First-principles data

With hybrid DFT (HSE06), we obtain for $\mathrm{Va_{As}}^{0}$ in LaCu$_4$AsP$_2$ [P4/nmm] (periodic cell with 32 atoms) a density of states within about 0.4 eV of the Fermi level of 0.134 states/eV per atom. Calculations on VIr$_8$(100) surface [I4/mmm] (8.1-Å-thick slab) with HSEsol yield a work function of 4.72 eV. With r²SCAN+rVV10, we obtain for an ultrathin sheet of ordered Hf$_{0.75}$Ti$_{0.25}$S$_{0.75}$Se$_{1.25}$ [Pm] (thickness 1 layer) a cleavage energy of 0.31 J/m². Calculations on MgAgCu(001) surface [P4/nmm] (10.0-Å-thick slab) with DFT (r2SCAN) yield a work function of 4.05 eV. Calculations on Pt substituting for Pd (site 1 of 4) in Ca2Pd9Bi [P4/mmm] (1 in 18) with MS-B86bl (remark: doubtful: it includes the strain energy of another functional's geometry) yield a substitution energy of 0.27 eV. Calculations on $\mathrm{Al_{Mo}}$ (site 4 of 4) in ordered MoSe$_{0.75}$Te$_{1.25}$ [Pm] (dopant: Al, 25%) with r²SCAN+rVV10 (remark: doubtful: the moment doesn't fit the electron count, so bands are partly filled on this k-mesh) yield a net spin moment of the cell of 1.419 μB and a largest spin moment on one atom of 1.102 μB. Calculations on the (100) surface of LaPtPdAl2 [P4/nmm] (4.4 Å film) with HSE12s (remark: doubtful) yield a density of states within about 0.2 eV of the Fermi level of 0.428 states/eV per atom. With MACE-MPA-0+D3(BJ) (machine-learned potential), we obtain for $\mathrm{H_{O}}$ (site 1 of 2) in MgAl$_2$TiO$_6$ [R3] (1-in-24 replacement) a substitution energy of 4.59 eV.